First-principles data

formula	case	functional	remark	result
elementary step Ru(acac)2(CO)₂* → Ru(acac)2(CO)* + CO* on Ru(0001) with 15.7 Zn nm⁻² preadsorbed	1.59 nm² cell, acac: acetylacetonate	rev-vdW-DF2	this method missed its lab check on clean surfaces' barriers	activation energy from the adsorbed reactant 1.75 eV; transition-state energy relative to the gas-phase reactant 1.25 eV
*HCOOH → *CHOH + *O on CH₂CHCHCH₂*-precovered Mo(110), 1.8 CH₂CHCHCH₂* nm⁻²	periodic surface cell of 1.12 square nanometres	r²SCAN+rVV10//rev-vdW-DF2	the same calculation in rev-vdW-DF2 missed its lab check on clean surfaces' barriers; the layer has a lower arrangement that the search missed; the barrier may be too high, as the path starts above the reactants' lowest state	activation energy from the adsorbed reactant 0.47 eV; reverse activation energy relative to the separately adsorbed products 1.84 eV; E_TS(covered) − E_TS(clean), both relative to the gas phase 0.15 eV
reaction Rh(C2H4)2(Cp)* → Rh(C2H4)2* + (Cp)* on Rh(111) precovered with 7.6 CO per nm²	periodic surface cell of 1.57 square nanometres	r²SCAN+rVV10//rev-vdW-DF2	the same calculation in rev-vdW-DF2 missed its lab check on clean surfaces' barriers; DFT didn't follow the whole path; the slab's lower magnetic state isn't used	activation energy from the adsorbed reactant 0.66 eV
*IrF₆ → *IrF₅ + *F on NH*-precovered Ir(211), 7.3 NH* nm⁻²	periodic surface cell of 1.09 square nanometres	optB88-vdW//rev-vdW-DF2	the same calculation in rev-vdW-DF2 missed its lab check on clean surfaces' barriers; includes a transfer of charge that depends on the cell, and is probably overstated; the layer rearranges into a higher form than its reference, and a lower one may exist	activation energy from the adsorbed reactant 0.86 eV